First-principles data

| formula | space group | case | method | remark | result |
|---|---|---|---|---|---|
| N-doped amorphous In-Ga-O (one N_O, In:Ga = 1:1) | - | charge 0, with N bonded to Ga at 1.88 Å, Ga at 1.89 Å, In at 2.19 Å | r²SCAN | a learned potential made the glass | Bader charge on that N atom -1.17 e |
| tetragonal (P42/nmc) Hf0.5Zr0.5O2 with Ca on 3.12% of the cation sites and compensating vacancies on 1.56% of the O sites | - | clamped to the polar phase's (111) plane at +1% biaxial strain, in its own lowest orientation, one quasi-random Zr16Hf15CaO63 cell | r²SCAN | not checked against measurements | calculated band-gap energy (counting any defect levels) 4.47 eV |
| aqueous reaction SiF3-OSi(NH2)3 + H3O⁺ (acid hydrolysis of the Si-O bond, silicon oxynitride cluster model) | - | 3 further explicit waters, etchant at 1 mol/L, associative path | ωB97M-V/SMD//B3LYP-D4 | this method missed its lab check | overall free-energy barrier ΔG‡ (25 °C, largest climb from the reactants or any earlier minimum) 28.7 kJ mol⁻¹; base-10 logarithm of the per-bond Eyring rate in s⁻¹ at 25 °C and an etchant concentration of 1 mol L⁻¹ 7.8 |
| the gas-phase dissociation AsH2(SiH3) → AsH2 + SiH3 | - | - | ωB97M-V//ωB97X-D3(BJ) | not checked against measurements | energy required to break the bond at T = 0 K 2.76 eV |
| vapor-phase conversion of Al(CH3)2Cl and Al(C2H5)3 into Al(C2H5)(CH3)2 and Al(C2H5)2Cl by exchange of ligands | - | - | ωB97X-D3(BJ) | - | Al-C bond length in the first product (bond formed by the reaction) 1.96 angstrom; Al-C Mayer BO (bond formed, product 1) 1.01; q_Al (Hirshfeld, product 1) 0.58 e; r_Al–Cl (new bond in product 2) 2.11 angstrom; Mayer bond order between the newly bonded Al and Cl atoms in the second product 1.14; Hirshfeld charge on Al in the second product 0.56 e |
| a 5-atom Ta cluster on bare tetragonal W2N(001), of the β-Mo2N type | - | - | PBEsol | the surface is metastable, as it has a lower form; the same calculation in r2SCAN+rVV10 missed its lab check; reactions weren't searched for, so a lower one may exist | energy of the configuration with broken surface bonds relative to the lowest-energy intact one -2.45 eV |
| gallium nitride (GaN) | - | Ca-for-Ga substitution, charge -1, no free-carrier scattering, 1e20 defects/cm³ | HSE06 (partly with r²SCAN force constants) + T-matrix and Boltzmann transport | the same calculation in r2SCAN missed its lab check on dopants that give free carriers; the defect's scattering is probably a little low | mean defect scattering rate of 1 THz phonons 0.15 ns⁻¹; mean defect scattering rate of 1.5 THz phonons 0.80 ns⁻¹; mean defect scattering rate of 2 THz phonons 2.7 ns⁻¹; mean defect scattering rate of 3 THz phonons 20 ns⁻¹; mean defect scattering rate of 4 THz phonons 75 ns⁻¹; mean defect scattering rate of 6 THz phonons 20 ns⁻¹ |
| slab model of the orthorhombic Pca21 HfO2 (110) surface (free-standing, 8 cation layers) | - | polar axis c, with 1 × (O added as a peroxide) on each face per 36 Å² cell | r²SCAN+rVV10 | not checked against measurements; the k-mesh can miss a band edge | ionization energy (IE) on the side with the higher vacuum energy 6.95 eV; ionisation energy I measured to the lower of the slab's two vacuum levels 5.12 eV; electron affinity (E_vac − EC), higher-E_vac face 4.00 eV; EEA on the low-vacuum-level side of the slab 2.17 eV; calculated band-gap energy (counting any surface states) 2.95 eV |
| monoclinic HfO2(001) film on an amorphous SiO2 substrate | - | Hf atom (bonded to 5 O at 1.89 to 2.20 Å; 1.3 Å into the monoclinic HfO2 from the interface) in a stack | HSE06 ΔSCF | atoms' shifts narrowly missed their lab check; one small model of the interface; the frozen core made Hf's shifts 21% too large in test molecules | Hf 4f CLS vs. the average BE in the m-HfO2 interior 0.02 eV |
| Rh | Fm-3m | free-standing 1.76 nm thick (111) film, 8 atomic layers, with 8 H atoms/nm² adsorbed in an ordered layer on the top face | r²SCAN | this method missed its lab check on elements' work functions; magnetic here, unlike the bulk, perhaps spuriously | WF (avg. of top and bottom faces) 5.18 eV |
| S_Se point defect in 1L Janus MoSSe (2H), free-standing | - | - | HSE06 | such sites, shapes and spins missed their lab check | M_tot (spin only, q = 0) 0.0 μB |
| F/InP(110) with 8.2 F atoms nm⁻² adsorbed on the originally clean surface | - | 1.47 nm² cell | r²SCAN+rVV10 | a rebuilt layer, which a real surface needn't reach; from a provisional projection | average F–In ICOHP of added F bonded to 2 In -3.31 eV; ICOBI bond index of the F–In bonds, averaged over added F with In coordination number 2 0.34 |
| slab model of the orthorhombic Pca21 ZrO2 (100) surface (free-standing, 8 cation layers) | - | polar axis c, in-plane lattice relaxed, with areas as cut, bare | r²SCAN+rVV10 | not checked against measurements; the film left that phase as it relaxed, and what it became depends on the search | mean cation–anion bond length in cation layer 1 (numbered from the surface, average of the two faces) 2.075 angstrom; mean cation–anion bond length in cation layer 2 (numbered from the surface, average of the two faces) 2.126 angstrom; mean cation–anion bond length in cation layer 3 (numbered from the surface, average of the two faces) 2.141 angstrom; mean cation–anion bond length in cation layer 4 (numbered from the surface, average of the two faces) 2.140 angstrom |
| aqueous SiH2(OH)-GeH3 + F⁻ reaction (Si–Ge cleavage, SiGe cluster model) | - | 3 further explicit waters, etchant at 1 mol/L, associative path | ωB97M-V/SMD//B3LYP-D4 | this method missed its lab check; rough, as its top isn't a saddle; ωB97M-V's barriers for Ge and SiGe are far above those from measured etch rates | gas-phase electronic contribution to the activation free energy at 25 °C -43.8 kJ mol⁻¹; contribution of implicit solvation to the free energy of activation at 25 °C 26.6 kJ mol⁻¹; ΔZPVE term in ΔG‡ (25 °C) 9.4 kJ mol⁻¹; thermal enthalpy contribution to the Gibbs free energy of activation at 25 °C -2.7 kJ mol⁻¹; −TΔS contribution to ΔG‡ at 25 °C 57.2 kJ mol⁻¹ |
| substitutional Al on the Ni site 0.7 Å below the Ni-terminated δ-Ni2Si(100) surface | - | axes b < a < c, Al relaxes off the site | BEEF-vdW on rescaled rev-vdW-DF2 geometries | the same calculation in rev-vdW-DF2 missed its lab check on pure metals; the clean slab may be magnetic | incorporation energy of Al in place of Ni with respect to crystalline Al and ferromagnetic crystalline Ni 0.18 eV |
| amorphous InGaZnO_x (In/Ga/Zn molar ratio 5/1/6) | - | O atom (bonded to 3 In and 1 Zn at 2.02 to 2.23 Å), defect-free, quenched sample 1 | r²SCAN | such values missed their lab check; a learned potential made the glass | nuclear quadrupole coupling constant C_Q of ¹⁷O 2.13 MHz; EFG asymmetry parameter η 0.48 |